First-principles data

compound  space group  system  theory  remark  result
beta-Ga2O3  C2/m  As on O's site, on the 4i site with 3 Ga neighbours at a mean 1.87 Å  DD-RSH-CAM  an unsure finite-size correction; the host's gap may be too wide; this method missed its lab check  transition level above valence band (+5/+1) 3.31 eV; transition level below conduction band (+5/+1) 2.43 eV
α-quartz SiO2  -  antimony on the silicon site, N↑ − N↓ equivalent to 1 μB at q = 0 and 0 μB at q = -1, higher-lying local minimum at q = 0  DD-r²SCAN  -  transition level above valence band (0/-1) 5.89 eV; transition level below conduction band (0/-1) 4.69 eV
CuAu-I Ga0.5Al0.5As  -  carbon on the gallium site, atomically ordered alloy  G0W0 from r²SCAN + r²SCAN relaxation energies  not converged with the cell's size; not checked against measurements  transition level above valence band (+1/0) 1.30 eV; transition level above valence band (0/-1) 1.61 eV
ordered Hf0.5Zr0.5O2  P21  carbon on the hafnium site, atomically ordered alloy  r²SCAN with HSE06 band edges + a polaron self-interaction correction  the host's gap may be too narrow; the carriers probably lie mostly on the host's atoms  transition level above valence band (+1/0) 0.98 eV; transition level below conduction band (+1/0) 4.72 eV
monoclinic ZrO2  P21/c  Si on O's site, on the 4e site with 3 Zr + 1 O neighbours at a mean 2.21 Å  G0W0 from r²SCAN + r²SCAN relaxation energies  the host's gap may be too narrow; not converged with the cell's size; not checked against measurements  transition level above valence band (+2/0) 4.30 eV
Sn vacancy (V_Sn) in an unsupported 1T-SnSe2 monolayer  -  -  rev-vdW-DF2  its spin or shape changed in this method; such values missed their lab check  transition level above valence band (-1/-2) 1.49 eV; transition level below conduction band (-1/-2) -0.77 eV; transition level relative to the vacuum level (-1/-2) -4.69 eV
Sn-for-Mo substitution in a freestanding 2H-phase MoS2 monolayer  -  -  r²SCAN+rVV10  such values missed their lab check  transition level above valence band (-1/-2) 1.86 eV; transition level below conduction band (-1/-2) -0.09 eV; transition level relative to the vacuum level (-1/-2) -4.30 eV
anosovite-type Ta3N5  -  fluorine on the nitrogen site, occupying 8f with 3 Ta neighbours at an average 2.01 Å  r²SCAN with HSE06 band edges + a hydrogenic model with r²SCAN's band mass  -  transition level above valence band (+2/+1) 2.26 eV; transition level below conduction band (+2/+1) 0.01 eV; transition level above valence band (+1/0) 2.27 eV; transition level below conduction band (+1/0) 0.00 eV
Pd_N in free-standing monolayer h-BN  -  -  dielectric-dependent range-separated hybrid r²SCAN  such values missed their lab check  transition level above valence band (+1/0) 3.59 eV; transition level relative to the vacuum level (+1/0) -4.25 eV; transition level above valence band (0/-1) 6.35 eV; transition level relative to the vacuum level (0/-1) -1.50 eV
m-HfO2  -  sulfur on the oxygen site, 4e Wyckoff site with mixed coordination by hafnium (3) and oxygen (1), ⟨d⟩ = 2.19 Å over all neighbours  G0W0 from r²SCAN + r²SCAN relaxation energies  the host's gap may be too narrow; the carriers probably lie mostly on the host's atoms; not converged with the cell's size; not checked against measurements  transition level above valence band (+2/0) 2.09 eV
wurtzite GaN  P63mc  Mn on Ga's site, net spin 2 μB at charge +2 and 3 μB at charge +1  HISS  this method missed its lab check  transition level above valence band (+2/+1) 0.43 eV; transition level below conduction band (+2/+1) 3.63 eV
β-Si3N4  -  selenium on the nitrogen site, N sublattice position coordinated by 3 Si atoms, mean separation 1.74 Å, total spin magnetization 0 μB (charge state +1), 1 μB (charge state 0), metastable state of the 0 defect  HSE06  one charge is never the lowest (negative U)  transition level above valence band (+1/0) 4.55 eV; transition level below conduction band (+1/0) 1.22 eV